Simulation summary

A missing yttrium atom (VY) in La2YRhO6 (P2_1/c, no. 14) was studied in r2SCAN with HSE06 band edges (remark: further charges may be stable), where its unpaired electrons (charge -2) equals 1 and its unpaired electrons (charge -3) equals 0.00.
Within r2SCAN meta-GGA, the (111) facet of fcc elemental lead (Pb-terminated, with Pb beneath) is found to have a work function of 3.59 eV. In the lab, the (111) surface of Pb (Fm-3m) shows a work function of 4.05 eV (single crystal, (111) face, angle-resolved photoemission).
The (011) surface of CrFeCoGe (Imm2) (ending in half a plane of Fe over Ge) was studied in r2SCAN meta-GGA, where its work function equals 3.84 eV.
Within r2SCAN meta-GGA, the (0001) facet of Mg4Pd3Au (R-3m, no. 166) (terminated by a half layer of Au, with Mg beneath) is found to have a tensile surface stress averaged over directions of 1.5 N/m.